Calculated properties

palladium germanide (Pd₈Ge) (space group I4/mmm, no. 139) was studied in r²SCAN, where its density equals 11.51 g cm⁻³, its signed distance to the hull of all other phases (positive above) equals 42 meV per atom, its energy of cohesion equals 4.24 eV/atom and its density of states at the Fermi level equals 1.16 per eV per atom. Fm-3m TiN(100) on P4/mmm MnGa(001) was studied in r²SCAN+rVV10, where its work of separation equals 2.08 J/m2 and its shortest nearest-neighbour distance across the interface equals 1.97 Å.